Computed values

Q: What does r2SCAN give for NaAu2Al2 (001) (P4/nmm)?
A: The surface energy γ is 0.7 J m⁻².

Q: What does r2SCAN give for Nb3Tc (001) (P4/mmm)?
A: The surface energy γ is 3.1 J m⁻².

Task: estimate the r2SCAN result for ZrCdZn2 (100) (P4/mmm).
Answer: surface energy γ 1.4 J m⁻²

Q: What does r2SCAN+rVV10 give for TiSnO4 (010) (Cmmm)?
A: The surface energy γ is 1.2 J m⁻².

Q: What does r2SCAN give for Ca4ReN4 (1-13) (P-1)?
A: The surface energy γ is 0.6 J m⁻².

Q: What does r2SCAN give for rubidium beryllium phosphate (100) (Pna21)?
A: The surface energy γ is 0.6 J m⁻².

Task: estimate the r2SCAN result for the (110) surface of Sr2AgScO4 (P4/mmm).
Answer: surface energy γ 0.8 J m⁻²

Q: What does r2SCAN give for the (01-12) surface of ThZr2Fe9 (R-3m)?
A: The surface energy γ is 2.2 J m⁻².

Task: estimate the r2SCAN+rVV10 result for the (101) surface of Au3(BN4O12)(NO2)4(NO3)12 (P-1) (remark: perhaps lowered by a distortion).
Answer: surface energy γ 0.2 J m⁻²

Task: estimate the r2SCAN result for Ta3Fe8Ga (10-11) (P3m1).
Answer: surface energy γ 2.6 J m⁻²

Task: estimate the r2SCAN result for Hf2CoAl3 (20-21) (P63/mmc).
Answer: surface energy γ 1.9 J m⁻²

Task: estimate the r2SCAN result for Cu2HgSnTe3Se (010) (Cm).
Answer: surface energy γ 0.3 J m⁻²